| Compound | Symmetry | Case | Functional | Remark | Result |
|---|---|---|---|---|---|
| GaInZnO4 | R3m, No. 160 | Sb at the Ga position (SbGa), ordered supercell, charge state 0, isotropic average | HSE06 (partly with r2SCAN force constants) + T-matrix and Boltzmann transport | the same calculation in r2SCAN missed its lab check; the real, disordered material conducts heat much less well | lattice thermal conductivity at 300 K for a defect concentration of 1 × 10¹⁷ cm⁻³ 25.4 W/m·K; lattice component of the thermal conductivity at 300 K with 1 × 10¹⁸ defects per cm³ 25.1 W/m·K; κph (T = 300 K, n_def = 1 × 10¹⁹ cm⁻³) 23.2 W/m·K; lattice contribution to the thermal conductivity at 300 K with 1 × 10²⁰ defects per cm³ 16.4 W/m·K; κL at 300 K with 1 × 10²¹ defects/cm³ 8.06 W/m·K |
| 3C-SiC | F-43m, No. 216 | Ca at the Si position (CaSi), charge state -1, 1 unpaired electron, free-carrier scattering neglected | PBEsol (partly with r2SCAN force constants) + T-matrix and Boltzmann transport | the same calculation in r2SCAN missed its lab check on dopants that give free carriers; the defect's scattering is probably a little low; leaves out scattering by the defect's spin or reorientation; may not be converged in the phonon mesh; from a small supercell, whose images affect the defect strongly; sensitive to a small gap between the defect's levels | lattice thermal conductivity at 300 K for a defect concentration of 1 × 10¹⁷ cm⁻³ 480 W/m·K; lattice component of the thermal conductivity at 300 K with 1 × 10¹⁸ defects per cm³ 458 W/m·K; κph (T = 300 K, n_def = 1 × 10¹⁹ cm⁻³) 355 W/m·K; lattice contribution to the thermal conductivity at 300 K with 1 × 10²⁰ defects per cm³ 173 W/m·K |
| monoclinic Ga2O3 | - | N at the O position (NO), threefold (two tetrahedral Ga neighbors) O site, neutral, 1 unpaired electron, 1e20 defects/cm³, axes b < c < a | PBEsol (partly with r2SCAN force constants) + T-matrix and Boltzmann transport | the same calculation in r2SCAN missed its lab check; leaves out scattering by the defect's spin or reorientation | lattice thermal conductivity κ_lat in the [100] direction at 300 K 12.5 W/m·K; b-axis lattice thermal conductivity κ_lat at 300 K 20.8 W/m·K; lattice contribution to the thermal conductivity normal to both the a and b axes at 300 K 16.2 W/m·K |